Calculated properties

1. m-ZrO$_{2}$($\bar{1}$11) (bare, then O exchanged for 2 Br, 6.8/nm²), recoil ejection of ZrBr3 from the surface, ZrBr$_{3}$ launched outward along the surface normal with 2.348 eV, all its atoms at one velocity, 3 Zr-Br surface bonds, Zr 2.12 Å below the highest atom, 1.33 nm² cell at 0 K, single run, the outgoing fragment being the kicked atoms with any ligands still hanging on, minus any that broke away: r2SCAN molecular dynamics (remark: may be off, as the trajectory didn't conserve energy well) inward force on the departing fragment at 44.04 fs 0.90 eV/Å, inward force on the departing fragment at 95.04 fs 0.91 eV/Å, inward force on the departing fragment at 149.04 fs 0.87 eV/Å, inward force on the departing fragment at 218.04 fs 0.67 eV/Å, inward force on the departing fragment at 305.03 fs 0.65 eV/Å, inward force on the departing fragment at 416.03 fs 0.25 eV/Å
2. initially bare monoclinic HfO2(-111), then modified (O replaced by S: 3.1 per nm²), recoil ejection of HfS from the surface, kick along the outward normal to the group HfS as a whole with ligands that it shared with its neighbours, which has 4 Hf-O, 1 Hf-S and 1 S-Hf bonds to the surface and whose Hf lies 1.48 Å below the highest atom, 1.31 nm² cell at 0 K, one trajectory after a recoil of 17.27 eV, the departing fragment being the kicked atoms with any ligands that hung on them, less any that have broken away: r2SCAN molecular dynamics (remark: may be off, as the trajectory didn't conserve energy well) inward force on the departing fragment at 14.43 fs 5.54 eV/Å, inward force on the departing fragment at 29.12 fs 5.23 eV/Å, inward force on the departing fragment at 42.4 fs 4.75 eV/Å, inward force on the departing fragment at 60.1 fs 4.79 eV/Å, inward force on the departing fragment at 80.83 fs 4.49 eV/Å, inward force on the departing fragment at 107.83 fs 4.27 eV/Å
3. initially bare Si(100), with buckled dimers (p(2×2)), then modified (added Cl: 8.5 per nm²), recoil ejection of Cl from the surface, kick along the outward normal to the Cl atom, which has 1 Cl-Si bond to the surface and is outermost, 1.18 nm² cell at 0 K, one trajectory after a recoil of 4.509 eV, the departing fragment being the kicked atoms with any ligands that hung on them, less any that have broken away: r2SCAN molecular dynamics (remark: may be off, as the trajectory didn't conserve energy well) inward force on the departing fragment at 10.49 fs 2.28 eV/Å, inward force on the departing fragment at 23.27 fs 2.64 eV/Å, inward force on the departing fragment at 39.39 fs 2.66 eV/Å, inward force on the departing fragment at 105.2 fs -1.06 eV/Å, inward force on the departing fragment at 176.65 fs 0.15 eV/Å, inward force on the departing fragment at 243.97 fs 0.55 eV/Å
4. reconstructed amorphous SiO$_{2}$ with OH, plus 1.4 HCl per nm², recoil ejection of SiCl(OH) from the surface, SiCl(OH) launched outward along the surface normal with 17.84 eV, all its atoms at one velocity, 2 Si-O surface bonds, Si 2.65 Å below the highest atom, 1.45 nm² cell at 0 K, single run, the outgoing fragment being the kicked atoms with any ligands still hanging on, minus any that broke away: r2SCAN molecular dynamics (remark: may be off, as the trajectory didn't conserve energy well; a learned potential made the glass) inward force on the departing fragment at 8.22 fs 8.22 eV/Å, inward force on the departing fragment at 16.79 fs 9.31 eV/Å, inward force on the departing fragment at 28.77 fs 8.34 eV/Å, inward force on the departing fragment at 43.65 fs 2.22 eV/Å, inward force on the departing fragment at 64.61 fs 4.18 eV/Å, inward force on the departing fragment at 108.78 fs 0.76 eV/Å
5. hydroxylated anatase TiO2(001), with 4.7 terminal OH per nm², recoil ejection of Ti(OH) from the surface, Ti(OH) launched outward along the surface normal with 16.73 eV, all its atoms at one velocity, 4 Ti-O surface bonds, Ti 2.25 Å below the highest atom, 1.28 nm² cell at 0 K, single run, the outgoing fragment being the kicked atoms with any ligands still hanging on, minus any that broke away: r2SCAN molecular dynamics inward force on the departing fragment at 89.22 fs -1.50 eV/Å, inward force on the departing fragment at 107.56 fs -2.42 eV/Å, inward force on the departing fragment at 124.94 fs 4.11 eV/Å
6. initially clean MgO(100) in which O is replaced by 2 F, 8.5 per square nanometre, recoil ejection of MgF4 from the surface, kick along the outward normal to the group MgF4 as a whole with ligands that it shared with its neighbours, which has 1 Mg-O and 6 F-Mg bonds to the surface and whose Mg is outermost, 1.41 nm² cell at 0 K, one trajectory after a recoil of 11.25 eV, the departing fragment being the kicked atoms with any ligands that hung on them, less any that have broken away: r2SCAN molecular dynamics inward force on the departing fragment at 12.87 fs 6.16 eV/Å, inward force on the departing fragment at 25.16 fs 5.35 eV/Å, inward force on the departing fragment at 42.96 fs 4.53 eV/Å, inward force on the departing fragment at 65.77 fs 2.98 eV/Å, inward force on the departing fragment at 95.77 fs 2.41 eV/Å, inward force on the departing fragment at 146.77 fs -0.25 eV/Å
7. α-Al$_{2}$O$_{3}$(0001), clean to start with, with oxygen replaced by 2 fluorine atoms at 10.2 per nm², recoil ejection of AlF from the surface, outward-normal kick to the whole AlF group incl. shared ligands, 1 Al-O, 3 Al-F and 1 F-Al bonds to the surface, Al 2.74 Å below the highest atom, 1.37 nm² cell, 0 K, one trajectory, 19.17 eV recoil, departing fragment = kicked atoms plus ligands that stayed on them, minus any that broke away: r2SCAN molecular dynamics inward force on the departing fragment at 6.04 fs 5.21 eV/Å, inward force on the departing fragment at 12.22 fs 6.12 eV/Å, inward force on the departing fragment at 18.79 fs 6.92 eV/Å, inward force on the departing fragment at 26.94 fs 6.54 eV/Å, inward force on the departing fragment at 37.43 fs 7.04 eV/Å, inward force on the departing fragment at 51.76 fs 1.24 eV/Å